Calculated properties

SSeTe₂W₂ (P2₁/c, No. 14)
functional: r2SCAN+rVV10
K_0: 46 GPa